First-principles data

Crystal	Symmetry	System	Method	Remark	Result
CoMnVS₄ (cobalt manganese vanadium sulfide)	Cm	up-up-down spin configuration	MS-PBEl	-	largest spin moment on one atom 1.371 μB
SnGe₆Se₃Te₄	R3m	biaxial ε∥ = +1.5%, (0001) plane	HSE06	-	calculated smallest direct gap 0.620 eV
intermetallic YCoAlGa	Cmc2₁	-	PBEsol	-	lowest optical phonon at the zone centre (negative if imaginary) 110.5 cm⁻¹
La3Pd4Ag4	Immm	-	r2SCAN+D3(BJ)-ATM+SOC	doubtful: it includes the strain energy of another functional's geometry	energy of formation -0.52 eV/atom
MgSc₃C (magnesium scandium carbide)	Cmmm	-	MACE-MPA-0 (machine-learned potential)	-	lowest optical phonon at the zone centre (negative if imaginary) 104.0 cm⁻¹
C₆H₇NO₃	P2₁/m	1.5 GPa	r2SCAN+D3(BJ)	-	lattice constant a 5.649 Å; lattice constant b 5.841 Å; lattice constant c 8.581 Å; density 1.657 g/cm³; mean distance to the nearest neighbour 1.171 Å; shortest distance from O to its first shell of neighbours 1.215 Å
CaTcF₆ (calcium technetium fluoride)	Fm3̄m	-	r²SCAN	doubtful: the average over energy may be far from the value at the Fermi level itself, and can even change the other way	density of states within about 0.2 eV of the Fermi level 1.928 states/eV per atom
SnHg3S4	P-43m	+2% biaxial strain in the (001) plane	r2SCAN+SOC	-	energy relative to the unstrained cell 2.027 meV/atom; mean in-plane stress, positive in tension 0.585 GPa